Computed values

1. hydroxylated m-HfO2(-111) slab with 2.3 singly coordinated and 2.3 bridge-bonded OH groups per nm² of surface, N atom (bonded to 2 C and Hf; one of 4 alike) of intact adsorbed Hf(NEt2)4, surface coverage 0.57 nm⁻²: HSE06 ΔSCF on r2SCAN+rVV10 geometries (remark: not checked against measurements; at best metastable, as a reacted form is lower) ΔBE N 1s vs. TDEAH(g), N bonded to 2 C and Hf -0.65 eV
2. Si2H6/Si-terminated Mo3Si(110) with an F precoverage of 14.8 nm⁻², lateral cell area: 1.35 nm²: optB88-vdW//rev-vdW-DF2 (remark: the same calculation in rev-vdW-DF2 missed its lab check on clean surfaces; the surface itself rearranges; the layer rearranges into a lower form than its reference; it may split as it lands; may include a further rebuilding of the surface) adsorption energy E_ads (negative = bound) -0.44 eV
3. amorphous InGaZnO_x (In/Ga/Zn molar ratio 1/1/2), In atom (bonded to 6 O; 3.68 Å from the defect) at an O vacancy (charge 0; the missing O was bonded to 1 In, 1 Ga and 2 Zn; nearest metals Ga at 1.6 Å, In at 1.6 Å, Zn at 2.7 Å, Zn at 2.9 Å and Ga at 3.1 Å): LAK on r2SCAN geometries (remark: such values missed their lab check, which had only other elements; a learned potential made the glass) ¹¹⁵In quadrupolar coupling constant C_Q -170 MHz
4. amorphous InGaZnO_x (In/Ga/Zn molar ratio 5/1/3), O atom (bonded to 1 In, 1 Ga and 1 Zn; 1.68 Å from the defect) at interstitial H (charge +1; as a hydroxyl; nearest metals Ga at 2.3 Å, In at 2.5 Å, Ga at 2.8 Å, In at 2.9 Å and Zn at 3.0 Å): r2SCAN meta-GGA (remark: not checked against measurements; a learned potential made the glass; includes a lasting rearrangement of the glass; without the cell's charged background, about 0.2 eV higher per unit of positive charge; with the core hole its sign may differ) initial-state O 1s binding energy relative to the average for oxygen in the defect-free film 0.22 eV, initial-state ΔBE(O 1s) vs. the same atom without the defect 0.43 eV
5. MgO (space group Fm-3m), As on Mg's site, neutral, 1 unpaired electron, 1e20 defects/cm³, 300 K, relaxation-time approximation: HSE06 (partly with r2SCAN force constants) + T-matrix and Boltzmann transport (remark: the same calculation in r2SCAN missed its lab check; leaves out scattering by the defect's spin or reorientation) frequency at which the cumulative κ_L reaches 50% of its total 6.1 THz, phonon MFP Λ at κ_cum/κ_L = 50% 22 nm
6. α-cristobalite SiO2(101) with a single-silanol density of 4.9 nm⁻², band of the Hf-O stretch of OH bonded to Hf and Ta (mixed with the Ta-O stretch of OH bonded to Hf and Ta; one mode per cell) at the reacting site after the step Ta-O-H* + HfCl4 → Ta-O-HfCl3* + HCl (earlier: TaCl5 binds at O-H and loses Cl as HCl, then H2O replaces the grafted group's Cl with OH, releasing HCl (four times)), A_cell = 1.6 nm²: DFT (PBEsol) (remark: not checked against measurements; the product may have lower forms; rough, from few k-points) I_IR per cell (in-plane, x + y) 27 km/mol
7. Cd replacing B next to a vacant N site in a free-standing h-BN monolayer: dielectric-dependent range-separated hybrid r2SCAN (remark: the electrons may not be bound; the conduction band edge is a weakly bound state; such values missed their lab check) double acceptor level (1−/2−) below E_c -0.21 eV
8. MoN (space group Pnma), Be on Mo's site, rich limits set by the pure elements or spontaneous vacancies, ignoring other compounds: optB86b-vdW on r2SCAN geometries (remark: not checked against measurements; the perfect host can distort, which makes this less sure) Be impurity formation energy in the Mo-rich limit, referenced to bulk Be 0.42 eV, Be impurity formation energy in the N-rich limit, referenced to bulk Be -0.65 eV